First-principles data

Crystal; Symmetry; System; Theory; Remark; Result
clean (0001) face of Al2O3 in the alpha phase; -; "surface Al atom (bonded to 3 O, and to F of the adsorbate; 0.3 Å above the adsorbate-free surface's top heavy atom) beside reacted CF3COOH (split into C2F3O2 (on Al) and H (on O)), surface coverage 0.73 nm⁻²"; PBEsol ΔSCF on r2SCAN+rVV10 geometries; "its lab check passed, but had no case like this; its calibration, in a metal, may not carry over; other products may be lower"; Al 2p3/2 BE (vs. E_vac of the adsorbate-free surface, one-point calibration to experiment) 78.96 eV
reaction Ta((CH3)3CN)(N(CH3)2)2N* → Ta((CH3)3CN)(N(CH3)2)N* + N(CH3)2* on N-terminated ε-TaN(10-11); -; -; harmonic transition-state theory on r2SCAN+rVV10//rev-vdW-DF2; the same calculation in rev-vdW-DF2 missed its lab check on barriers; "lg(k_fwd/s⁻¹) at 200 °C 7.6; lg(k_fwd/s⁻¹) at 300 °C 8.2; lg(k_fwd/s⁻¹) at 400 °C 8.6; log10 of the reverse reaction rate per site in s⁻¹ at unit coverages and 300 °C -0.5"
SiCl(CH3)3* → Si(CH3)3* + Cl* on Mo(110); -; -; harmonic transition-state theory on RPBE//rev-vdW-DF2; -; "log10 of the reverse reaction rate per site in s⁻¹ at unit coverages and 300 °C -0.9; log10 of the probability of reaction per surface impingement from the gas at 300 °C -11.2"
gaseous SrBr2; -; name: strontium dibromide; binary-encounter-Bethe (BEB) theory on Hartree-Fock orbitals with an ωB97M-V threshold; not checked against measurements; "total electron ionization cross section at 10 eV 0.0798 Å²; total electron ionization cross section at 12 eV 1.66 Å²; total electron ionization cross section at 15 eV 4.51 Å²; total electron ionization cross section at 20 eV 7.90 Å²; total electron ionization cross section at 30 eV 11.2 Å²; total electron ionization cross section at 50 eV 12.9 Å²"
Ru(Me-amd)(CO)2 adsorbed on Al-terminated RuAl(100); -; Me-amd: N,N'-dimethylacetamidinate; rev-vdW-DF2; some starts fell apart, so it may be short-lived; "net QTAIM charge on the adsorbate -3.14 e; adsorbate-induced work function change, one adsorbate per 1.61 nm² -0.06 eV; highest harmonic wavenumber of the adsorbate 3055 cm^-1"
gas-phase ligand-exchange TS for MoOCl4 + Al(C2H5)3 → MoO(C2H5)Cl3 + Al(C2H5)2Cl; -; on the singlet potential energy surface; ωB97X-D3(BJ); -; "interatomic distance R(Mo-Cl) of the cleaving bond 2.90 Å; breaking-bond Mo-Cl MBO 0.35; interatomic distance R(Al-C) of the cleaving bond 2.51 Å; breaking-bond Al-C MBO 0.14; Mo···C separation in the nascent bond 2.27 Å; Mayer bond order (MBO) of the Mo–C bond being formed 0.84"
the gas-phase dissociative electron attachment e⁻ + InBr3(thf) → InBr2(thf) + Br⁻; -; thf: tetrahydrofuran; PBE0-D3(BJ)//ωB97X-D3(BJ); not checked against measurements; 0 K thermochemical threshold energy 0.13 eV
antipolar orthorhombic (Pbca) Hf0.5Zr0.5O2 co-doped with 6.25 cat.% Y and 6.25 cat.% Ta; -; fully relaxed Hf14Zr14Y2Ta2O64 supercell, one special quasi-random structure; r2SCAN+rVV10; not checked against measurements; "pseudocubic short-axis length 5.022 Å; intermediate pseudocubic lattice parameter 5.076 Å; longest cell edge in the pseudocubic setting 5.242 Å"
2H-MoS2; P63/mmc; interstitial Ti; DD-RSH-CAM; "a lower state may be missing; a less sure level; less sure for a partly filled d or f shell; a charge may not be stable; this method missed its lab check"; "(3+/2+) thermodynamic transition level above the valence band edge 0.06 eV; (3+/2+) thermodynamic transition level below the conduction band edge 1.40 eV"
a-InGaZnO (In:Ga:Zn = 10:1:1); -; "In atom (bonded to 5 O; 2.62 Å from the defect) at interstitial H (charge +1; as a hydroxyl; nearest metals In at 2.6 Å, In at 2.6 Å, In at 3.0 Å, In at 3.1 Å and In at 3.2 Å)"; r2SCAN; "not checked against measurements; a learned potential made the glass; includes a lasting rearrangement of the glass; without the cell's charged background, about 0.2 eV higher per unit of positive charge; with the core hole its sign may differ"; "initial-state In 1s core-level shift (CLS) from the mean In binding energy in the defect-free film -0.20 eV; In 1s binding energy shift without final-state effects, relative to the same atom in the absence of the defect -0.16 eV"
c-Si; -; complex formed by substitutional Zn and interstitial O, charge -1, spin 1/2, about Cs symmetry, nucleus: Si with 3 Si at 2.33 to 2.36 Å and 1 Zn at 2.36 Å, 3.46 Å from the atom with the most spin; r2SCAN on HSE06 geometries; the isotropic part lacks core polarization; "²⁹Si a_iso -122 MHz; axial component b of the ²⁹Si hyperfine tensor (A∥ = a + 2b) -16.6 MHz"
Cu; Fm-3m; substitutional Sc; r2SCAN; -; "relaxation volume in a 216-site supercell 9.7 Å3; minimum interatomic distance between the defect atom and Cu 2.62 Å; net atomic charge of the Sc defect atom from Bader analysis 1.51 e"
gas-phase dissociative electron attachment e⁻ + Me2SO → CH3SO⁻ + CH3; -; parent molecule: dimethyl sulfoxide; r2SCAN-D4//ωB97X-D3(BJ); not checked against measurements; 0 K thermochemical threshold energy 1.16 eV
polar orthorhombic HfO2 containing Ce on 12.5% of the cation sites in a planar arrangement, adjacent cation planes normal to the b axis being filled in turn; -; σ = 0, Hf28Ce4O64 supercell; HSE06; not checked against measurements; "a-axis lattice constant 5.281 Å; cell length b 5.087 Å; lattice parameter c 5.117 Å"
conversion of the ring species cyclo[C(CH2CH2)CH(O)CHCHCHCH]* to cyclo[C(CH2CH)CH(O)CHCHCHCH]* with release of H* onto Ru(10-11); -; -; harmonic transition-state theory on RPBE//rev-vdW-DF2; -; "lg(k_fwd/s⁻¹) at 200 °C 10.6; lg(k_fwd/s⁻¹) at 300 °C 11.1; lg(k_fwd/s⁻¹) at 400 °C 11.5; log10 of the reverse reaction rate per site in s⁻¹ at unit coverages and 300 °C 7.7"
Ti(C2H5)(CH3)Cl2 dissociation into Ti(CH3)Cl2 and C2H5 on the Al-terminated (110) surface of γ-TiAl; -; -; optB88-vdW//rev-vdW-DF2; the same calculation in rev-vdW-DF2 missed its lab check; activation energy (E_a) relative to the adsorbed reactant state 0.71 eV